surface-hydroxylated m-HfO2(001) (7.6 OH_br/nm²), F atom (bonded to Xe, and to Hf of the surface) of intact adsorbed XeF2, surface coverage 0.95 nm⁻²
functional: r²SCAN on r²SCAN+rVV10 geometries
remark: at best metastable, as a reacted form is lower
ground-state QTAIM charge of F: -0.66 e

SiO2(101) (α-cristobalite, single SiOH: 4.9 nm⁻²), F atom (in F4W; bonded to W; one of 2 alike) of the adsorbed product of the step O-H* + O-WF5* → (O)2WF4* + HF (earlier: WF6 binds at O-H and loses F as HF), surface coverage 0.61 nm⁻²
functional: r²SCAN on r²SCAN+rVV10 geometries
remark: the product may have lower forms
ground-state QTAIM charge of F: -0.59 e
highest minus lowest initial-state F 1s core-level shift (CLS) among like atoms: 0.05 eV

bare Cu(100), F atom (bonded to 2 Cu of the surface; one of 2 alike) of reacted F2 (split into 2 × F (on Cu)), coverage 0.99 per nm²
functional: r²SCAN on r²SCAN+rVV10 geometries
remark: other products may be lower
ground-state QTAIM charge of F: -0.70 e
Q_Bader of F (final state, incl. core-hole charge): -0.04 e
adsorbate Bader electron gain in the core-hole state (overstates charge transfer): 0.37

clean MgO(100) surface, F atom (in C4F5; bonded to C, and to Mg of the surface; one of 2 alike) of reacted hexafluorobutadiene (split into C4F5 (on Mg and O) and F (on Mg)), surface coverage 0.71 nm⁻²
functional: r²SCAN on r²SCAN+rVV10 geometries
remark: other products may be lower
ground-state QTAIM charge of F: -0.70 e
Q_Bader of F (final state, incl. core-hole charge): 0.01 e
adsorbate Bader electron gain in the core-hole state (overstates charge transfer): 0.13
highest minus lowest initial-state F 1s core-level shift (CLS) among like atoms: 0.11 eV

TiN(111), with a full layer of NH in the places of the next N, F atom (bonded to Hf; accepting an H bond from N; one of 4 alike) of intact adsorbed HfF4, coverage 1.08 per nm²
functional: r²SCAN on r²SCAN+rVV10 geometries
remark: an idealized termination
ground-state QTAIM charge of F: -0.73 e
Q_Bader of F (final state, incl. core-hole charge): 0.01 e
adsorbate Bader electron gain in the core-hole state (overstates charge transfer): 0.29
highest minus lowest initial-state F 1s core-level shift (CLS) among like atoms: 0.08 eV

OH-terminated bixbyite In2O3(111) with a bridging OH density of 3.4 nm⁻², F atom (in F5W; bonded to W; F-W 1.89 Å) of the adsorbed product of the step O-H* + WF6 → O-WF5* + HF, surface coverage 0.56 nm⁻²
functional: r²SCAN on r²SCAN+rVV10 geometries
remark: the product may have lower forms; less sure, as electrons probably drifted into a level that the hole pulls down
Q_Bader of F (final state, incl. core-hole charge): 0.04 e
adsorbate Bader electron gain in the core-hole state (overstates charge transfer): 0.33

pristine wurtzite ZnO(10-10), F atom (in F5W; bonded to W; F-W 1.83 Å; one of 3 alike) of the adsorbed product of the step WF6 → WF5* + F*, surface coverage 0.75 nm⁻²
functional: r²SCAN on r²SCAN+rVV10 geometries
remark: the product may have lower forms
ground-state QTAIM charge of F: -0.56 e
highest minus lowest initial-state F 1s core-level shift (CLS) among like atoms: 0.52 eV

uncovered (100) face of Si0.5Ge0.5, reconstructed into asymmetric dimers with primitive (2×2) periodicity, F atom (bonded to Ge of the surface) of reacted NF3 (split into FN (on Ge and Si), F (on Si) and F (on Ge)), surface coverage 0.82 nm⁻²
functional: r²SCAN on r²SCAN+rVV10 geometries
remark: one random arrangement of the alloy; other products may be lower
ground-state QTAIM charge of F: -0.71 e
Q_Bader of F (final state, incl. core-hole charge): 0.01 e
adsorbate Bader electron gain in the core-hole state (overstates charge transfer): 0.25

OH/H-terminated Si(100)-(2×1) (one of each per dimer, all OH on the same side of the dimer row), F atom (in F2S, which has no bond to the surface; bonded to S; one of 2 alike) of reacted SF4 (split into F2S (with no bond to the surface) and 2 × F (on Si)), surface coverage 0.85 nm⁻²
functional: r²SCAN on r²SCAN+rVV10 geometries
remark: the surface is metastable, as it has a lower form; other products may be lower; less sure, as electrons probably drifted into a level that the hole pulls down; a charge-transfer final state, so the main line may lie higher
Q_Bader of F (final state, incl. core-hole charge): 0.03 e
adsorbate Bader electron gain in the core-hole state (overstates charge transfer): 0.46

clean GaN(10-10) surface, F atom (bonded to C; one of 6 alike) of intact adsorbed hexafluoroacetylacetone (enol), surface coverage 1.01 nm⁻²
functional: r²SCAN on r²SCAN+rVV10 geometries
remark: at best metastable, as a reacted form is lower
ground-state QTAIM charge of F: -0.66 e
Q_Bader of F (final state, incl. core-hole charge): 0.07 e
adsorbate Bader electron gain in the core-hole state (overstates charge transfer): 0.20
highest minus lowest initial-state F 1s core-level shift (CLS) among like atoms: 0.57 eV

cubic yttrium sesquioxide (Ia-3), F–Zr defect pair (F_O–Zr_Y), charge -2, on the Y site with 6 O at 2.25 to 2.33 Å, atom: F with 4 Y at 2.30 to 2.41 Å and 5 O at 2.57 to 2.71 Å, part of the defect
functional: r²SCAN
remark: the ground state's spin is unsure
F Bader charge q (ground state): -0.87 e

Re (P63/mmc), interstitial F, most stable site, F next to 4 Re
functional: r²SCAN
partial charge on fluorine from Bader analysis: -0.76 e
fluorine atomic volume V from Bader partitioning: 6.9 Å^3